The reaction O-H* + Hf(NMe2)4 → O-Hf(NMe2)3* + HNMe2 (first ligand exchange) on hydroxylated monoclinic ZrO2(001), with 7.5 bridging OH per nm² (1.07 nm² cell) was studied in rev-vdW-DF2//r²SCAN+rVV10 (remark: not checked against measurements), where its net reaction energy including product desorption, from separated reactants to separated products equals -1.90 eV, its best-site reaction energy including product desorption, from separated reactants to separated products (best of the sites found) equals -2.37 eV, its reaction energy excluding product desorption (separated reactants to adsorbed products) equals -2.38 eV and its E_des of the gaseous product equals 0.48 eV.